Simulation summary

DFT (r2SCAN) gives CaSn4S5 in Immm a calculated VBM–CBM gap of 0.19 eV.